Formula & Space group & Case & Theory & Result \\
\hline
Ge2 Nb1 Sb2 Zr1 & P4mm & - & AM05 & density of states within about 0.4 eV of the Fermi level 0.318 states/eV per atom \\
Mn1 S6 Sc3 & R3 & Pb replacing Sc (PbSc) (site 1 of 3), sublattice concentration 1/9 & HSE06 & density of states within about 0.4 eV of the Fermi level 0.150 states/eV per atom; spin polarisation near the Fermi level 88.27 %; net spin moment of the cell 11 μB; largest spin moment on one atom 4.511 μB \\